DD-r2SCAN predicts that the Cu_Mg defect in magnesium monoxide (MgO) (overall spin moment 1 μB when the defect charge is 0, 0 μB when it is -1) (remark: such values missed their lab check) has a vertical emission energy if radiative (electron capture at charge 0) of 1.88 eV, a vertical photoionization energy (electron release from charge -1) of 4.87 eV, a vertical emission energy if radiative (hole capture at charge -1) of 3.76 eV and a vertical photoionization energy (hole release from charge 0) of 6.74 eV.
transition-state theory on r2SCAN+rVV10 predicts that the reaction F* + H* → HF(g) (recombinative desorption) at facing atoms of two dimer rows (Ge-F and Ge-H) on (2×1)-reconstructed Si(001) slab with the remaining surface sites capped by H atoms (in-plane supercell area of 2.36 nm²) (remark: this method missed its lab check on barriers; a state with two lone dangling bonds may have a lower, spin-polarized form) has a log10 of the rate constant of crossing the barrier in s⁻¹ (400 °C) of -1.8, a log10 of the rate constant of crossing the barrier in s⁻¹ (600 °C) of 1.7, a log10 of the rate constant of crossing the barrier in s⁻¹ (800 °C) of 3.9 and a log10 of the rate constant of crossing the barrier in s⁻¹ (1000 °C) of 5.4.